First-principles data

Pt2IBr3 (space group P1, triclinic) by r2SCAN+SOC (remark: doubtful: it includes the strain energy of another functional's geometry) -> PtI2–PtBr2 mixing energy (P21/c endmembers as reference) 5.118 meV/atom
Pt4I3Br5 (space group P1) by WC (remark: doubtful: it includes the strain energy of another functional's geometry) -> PtI2–PtBr2 mixing energy (P21/c endmembers as reference) 6.722 meV/atom